Computed values

We ran r²SCAN on LiSc3Cu8 (R3m) and found that its energy of formation is -0.19 eV per atom.